Within DFT (r2SCAN), orthorhombic Ga₂Ti₄Zr (space group No. 65) is found to have a mean Bader basin volume (Zr) of 17.1 Å³, a mean Bader basin volume (Ti) of 15.3 Å³ and a mean Bader basin volume (Ga) of 22.9 Å³.
Within DFT (r2SCAN), monoclinic AgO₃Sb (space group No. 12) is found to have an elastic constant (C44) of 4.5 GPa, an elastic constant (C55) of 15.0 GPa, an elastic constant (C66) of 46.0 GPa, an elastic constant (C15) of 4.3 GPa, an elastic constant (C25) of -8.0 GPa and an elastic constant (C35) of -15.2 GPa.
Within DFT (r2SCAN), cubic Co₂HfZr (space group No. 225) is found to have a permittivity at 633 nm (ε1) of 9.0 and a permittivity at 633 nm (ε2) of 15.
Within DFT (r2SCAN), monoclinic CNTi₆ (space group No. 12) is found to have a states at the Fermi level of 0.66 per eV per atom.
tetragonal AgB₂Ca₂Rh₅ (space group No. 127) was studied in DFT (r2SCAN), where its colour CIELAB (L*) equals 80, its colour CIELAB (a*) equals -3, its colour CIELAB (b*) equals 9 and its colour CIELAB (C*) equals 9.
Within DFT (r2SCAN), cubic CdCs₂H₆Ni (space group No. 225) is found to have a calculated band gap of 1.99 eV.
Ca2MgScSe4 (space group P2/m) was studied in DFT (r2SCAN), where its colour CIELAB (L*) equals 43, its colour CIELAB (a*) equals -2, its colour CIELAB (b*) equals -7 and its colour CIELAB (C*) equals 8.
monoclinic NpO₆RbSr₂ (space group No. 14) was studied in DFT (r2SCAN), where its distance to the next valence band equals 0.00 eV.